Formula; Symmetry; Case; Functional; Remark; Surface formation energy [J m-2]
MgC2(100) surface; P4_2/mnm, tetragonal; 7.8-Å-thick slab; DFT (LDA); doubtful: it includes the strain energy of another functional's geometry; 1.36
CoPrGe(100) surface; P4/nmm, tetragonal; 4.1-Å-thick slab; BEEF-vdW; doubtful: it includes the strain energy of another functional's geometry; 1.06